Computed values

1. ordered Al0.75Ga0.25Te0.5Se0.25S0.25 in P3m1: LDA (remark: doubtful: it includes the strain energy of another functional's geometry) enthalpy of mixing ΔH_mix from the P3m1 end members Ga4Te2SeS and Al4Te2SeS -22.92 meV per atom